formula  space group  system  method  result
KLa2NbO6  C2/m  under biaxial strain of +1.5% in the (010) plane  HSE06  longest distance from La to its first shell of neighbours 2.704 Å; strain normal to the (010) plane -0.671 %
La4CuIn3  Pmm2  +0.5% uniaxial strain parallel to [010]  r²SCAN  longest distance from La to its first shell of neighbours 3.994 Å; mean transverse strain -0.189 %
LaMn2Ge2N  Cmmm  under biaxial strain of -2% in the (001) plane  PBEsol  longest distance from La to its first shell of neighbours 3.417 Å; strain normal to the (001) plane 1.502 %
orthorhombic lanthanum orthotantalate  -  -1% uniaxial strain parallel to [010]  r²SCAN  longest distance from La to its first shell of neighbours 2.883 Å; mean transverse strain 0.205 %
La2AuAg3  Pmm2  3 GPa  r²SCAN  longest distance from La to its first shell of neighbours 3.578 Å; change in volume -4.642 %
LaYCo  Immm  +1.6% uniaxial strain parallel to [100]  r²SCAN  longest distance from La to its first shell of neighbours 2.627 Å; mean transverse strain -0.413 %
LaNiO4  P-1  +2% uniaxial strain parallel to [001]  PBEsol  longest distance from La to its first shell of neighbours 2.572 Å; mean transverse strain -0.740 %
La4O4TeS  Cmmm  -  r²SCAN  longest distance from La to its first shell of neighbours 2.373 Å